crystal  symmetry  system  functional  remark  result
the reaction (CH3)3CNH2* → (CH3)3CNH* + H* on Si-terminated tetragonal WSi2(112)  -  -  harmonic transition-state theory on r²SCAN+rVV10//rev-vdW-DF2  the same calculation in rev-vdW-DF2 missed its lab check on barriers  log10 of the forward rate constant in s⁻¹ (200 °C) 3.4; log10 of the forward rate constant in s⁻¹ (300 °C) 5.1; log10 of the forward rate constant in s⁻¹ (400 °C) 6.3; log10 of the backward rate constant in s⁻¹ (300 °C, per site at unit coverages) -0.8; log10 of the reaction probability per collision from the gas (300 °C) -0.1
reaction Me-amd* → CH3NC(CH3)NCH2* + H* on Ni-terminated δ-Ni2Si(100) (axes b < a < c)  -  Me-amd: N,N'-dimethylacetamidinate  optB88-vdW//rev-vdW-DF2  the same calculation in rev-vdW-DF2 missed its lab check  activation barrier from the adsorbed reactant 0.96 eV
SiClI3 adsorbed on Si-terminated NiSi2(111)  -  -  rev-vdW-DF2  this method missed its lab check on binding energies  harmonic free energy of adsorption at 10 Pa (200 °C) 0.65 eV; harmonic free energy of adsorption at 10 Pa (300 °C) 0.92 eV; harmonic free energy of adsorption at 10 Pa (400 °C) 1.19 eV
monoclinic HfO₂  P2₁/c  Oᵢ, charge +1, spin 1/2, about C1 symmetry, nucleus: O with 1 O at 1.38 Å and 3 Hf at 2.17 to 2.34 Å, 1.38 Å from the atom with the most spin  HSE06  -  principal ¹⁷O hyperfine value (smallest in size) 8.32 MHz; principal ¹⁷O hyperfine value (middle in size) 14.2 MHz; principal ¹⁷O hyperfine value (largest in size) -77.7 MHz; core-polarization part of the isotropic ¹⁷O hyperfine coupling 21.5 MHz